When Mg3(AsO4)2 (P21/c) is calculated with r2SCAN, the ω<sub>max</sub> is 951 cm^-1, the frequency of the uppermost LO branch as q → 0 is 951 cm^-1, the phonon band centre is 424 cm^-1, the Debye temperature from the mean phonon frequency is 813 K, the largest phonon band gap is 179 cm^-1 and the zero-point vibrational energy is 78.8 meV/atom.